According to SCC-DFTB (tight binding), metallic silver (uniaxially strained by -3% along [110]) has a density of states within about 0.2 eV of the Fermi level of 0.335 states/eV per atom, a mean Fermi velocity of 11.69 10⁵ m/s, an energy relative to the unstrained cell of 1.397 meV/atom and a uniaxial stress, positive in tension of -1.591 GPa.
According to GGA-PBE, Mo2Nb3TaC3 [P3m1] has a density of states within about 0.2 eV of the Fermi level of 0.405 states/eV per atom.